Calculated properties

MS-PBEl gives In7Sb2 in P-31m an E_f of 0.0 eV per atom. DFT-PBEsol predicts that Cs3ClBr2 in P-3m1 has an E_f of -1.9 eV per atom. r²SCAN+rVV10 predicts that N3Ti2Zr in P4/mmm has an E_f of -2.0 eV per atom. DFT-HSE06 gives AlSnY in P-6m2 (fixed LaAlSn cell) a lowest zone-centre optic mode frequency (negative when imaginary) of -84.05 cm-1.